DFT results

Hf$_2$HgN [P6$_3$/mmc, No. 194] was studied in GGA-PBEsol, where its ΔH$_f$ equals -1.11 eV atom⁻¹.
Within r²SCAN, SrCaVO$_3$ [P2/m, No. 10] (m/n superlattice, m = 1, n = 1) (remark: not the ground state) is found to have a ΔH$_f$ of -2.71 eV atom⁻¹.
BaNi3 [R-3m] was studied in MS-PBEl (remark: doubtful: it includes the strain energy of another functional's geometry), where its ΔH$_f$ equals 0.06 eV atom⁻¹.
Within SevenNet-l3i5 (machine-learned potential), MoWRhCo [Pmmm] (1 + 1 superlattice) is found to have a ΔH$_f$ of -0.08 eV atom⁻¹.
Within BEEF-vdW, Sr$_2$La$_2$CoRh [C2/m, No. 12] (m/n superlattice, m = 2, n = 2) is found to have a ΔH$_f$ of -0.24 eV atom⁻¹.
AgNiIn$_2$ [P$\bar{6}$m2, No. 187] was studied in WC, where its ΔH$_f$ equals 0.12 eV atom⁻¹.
Within r²SCAN, HfTiAs [Cmm2, No. 35] (m/n superlattice, m = 2, n = 2) is found to have a ΔH$_f$ of -0.84 eV atom⁻¹.
Within GGA-PBEsol, V$_2$CoNiSi$_2$ [P$\bar{6}$m2, No. 187] (m/n superlattice, m = 1, n = 1) is found to have a ΔH$_f$ of -0.57 eV atom⁻¹.